First-principles data

- gas-phase dissociative ionization e⁻ + SiMe2(NiPr2) → SiMe(NiPr2) + CH3⁺ + 2 e⁻: ωB97M-V//ωB97X-D3(BJ) (remark: not checked against measurements) 0 K thermochemical limit for the reaction 11.69 eV